[revTPSS] FeCoAl4O8 [F-43m], on the lattice of CdCoAl4O8: density of states within about 0.4 eV of the Fermi level = 0.254 states/eV per atom, spin polarisation near the Fermi level = -99.99 %, largest spin moment on one atom = 3.518 μB
[r²SCAN] trigonal Sn₇Ge₄Pb [P3m1]: density of states within about 0.4 eV of the Fermi level = 0.085 states/eV per atom
[LDA] monoclinic VTe₂: density of states within about 0.4 eV of the Fermi level = 0.693 states/eV per atom
[r²SCAN] rhombohedral MnV₃Zn₂O₈ [R-3m], -0.75% isotropic strain within the (0001) plane: density of states within about 0.4 eV of the Fermi level = 0.423 states/eV per atom, spin polarisation near the Fermi level = 99.51 %, largest spin moment on one atom = 3.821 μB